Calculated properties

gas-phase reaction Os(CO)4 → Os(CO)3 + CO | r2SCAN-D4//PBE0-D3(BJ) (remark: this method missed its lab check) | BDE_298 230.4 kJ/mol